Simulation summary

HSE12s run on monoclinic MnVSe3 (manganese vanadium selenide) (#11), (001) plane strained biaxially by +0.75% finished: calculated band gap = 0.00 eV
GGA-PBEsol run on tetragonal Hf-W-Zn compound Hf5WZn2 (#139) (remark: doubtful: it relaxed to a cell whose proportions differ from the given one's by over 8%) finished: density of states within about 0.2 eV of the Fermi level = 1.083 states/eV per atom, elastic constant C11 = 207.4 GPa, elastic constant C12 = 80.07 GPa, elastic constant C13 = 115.1 GPa, elastic constant C33 = 123.1 GPa, elastic constant C44 = 72.38 GPa
GGA-PBEsol run on orthorhombic Cu2CrSiSe4 (#31), (100) plane strained biaxially by +2.4% finished: volume = 21.4 Å³/atom
GGA-PBEsol run on orthorhombic Co-Cu compound Co9Cu5 (#38), (001) plane strained biaxially by +3.6% finished: magnetic moment = 1.03 μB/atom
MACE-MPA-0 (machine-learned potential) run on tetragonal Ca-Au-In compound CaAuIn3 (#107) (remark: without LO-TO splitting) finished: highest zone-center phonon = 161 cm-1
GGA-PBEsol run on rhombohedral Sc-Co-Ga compound ScCo2Ga4 (#166), keeping the ScIr2Ga4 lattice finished: density of states within about 0.2 eV of the Fermi level = 0.663 states/eV per atom, shear modulus (Hill average) = 31.14 GPa, Young's modulus (Hill average) = 82.40 GPa, elastic constant C11 = 128.1 GPa, elastic constant C12 = 65.20 GPa, elastic constant C13 = 44.84 GPa
r²SCAN run on orthorhombic Cs2Li2RhO4 (cesium lithium rhodium oxide) (#71), (001) plane strained biaxially by +3%, remaining dimensions unchanged finished: mean distance to the nearest neighbour = 2.200 Å, shortest distance from Cs to its first shell of neighbours = 3.190 Å, longest distance from Cs to its first shell of neighbours = 3.719 Å
MACE-MPA-0 (machine-learned potential) run on monoclinic W3CrO12 (tungsten chromium oxide) (#8) finished: volume = 14.2 Å³/atom